At the r2SCAN with spin–orbit coupling level, Ba$_{3}$MnNb$_{2}$O$_{9}$ (space group P-3m1) shows a magnetocrystalline energy of 0.0080 meV per magnetic atom.
At the r2SCAN with spin–orbit coupling level, NiMn$_{2}$Te$_{4}$ (space group C2/m) shows a magnetocrystalline energy of 0.25 meV per magnetic atom.
According to r2SCAN with spin–orbit coupling, Rb$_{3}$Mn$_{2}$F$_{7}$ (space group I4/mmm) has a magnetocrystalline energy of 0.019 meV per magnetic atom.
At the r2SCAN with spin–orbit coupling level, SrMn$_{2}$As$_{2}$ (space group I4/mmm) shows a magnetocrystalline energy of 0.15 meV per magnetic atom.